[DFT-LDA] Cu5Co7 (P3m1), on the lattice of Rh5Co7: density of states within about 0.4 eV of the Fermi level = 1.011 states/eV per atom, spin polarisation near the Fermi level = -58.22 %, largest spin moment on one atom = 1.623 μB
[rVV10] triclinic C20H12N4NiS8 (P-1), pressure: 4 GPa: density of states within about 0.4 eV of the Fermi level = 0.102 states/eV per atom, spin polarisation near the Fermi level = -2.58 %, largest spin moment on one atom = 0.143 μB
[r²SCAN] monoclinic Sn3Y4Si5 (C2): density of states within about 0.4 eV of the Fermi level = 0.386 states/eV per atom
[GGA-PBEsol] cubic Al12Mn (Im-3), -1.5% axial strain in the [111] direction: density of states within about 0.4 eV of the Fermi level = 0.296 states/eV per atom, energy relative to the unstrained cell = 1.985 meV/atom, uniaxial stress, positive in tension = -2.678 GPa